r2SCAN+U run on MoOsSr₂O₆ (P2₁/c, #14) finished: theoretical minimum direct band gap = 1.12 eV, theoretical E_gap with SO coupling = 0.66 eV